DFT results

We ran harmonic transition-state theory on RPBE//rev-vdW-DF2 on the reaction Ru(dmpd)2* → Ru(CH3C(CH2)CC(CH2)CH3)(dmpd)* + H* on Ru(10-11) (dmpd: 2,4-dimethylpentadienyl) (remark: close to its periodic image, so may depend on the cell's size; the barrier may be far too high, as the path may not begin at the reactant's lowest pose) and found that its 300 °C reverse rate constant per site at unit coverages, log10(k/s⁻¹) is -17.3.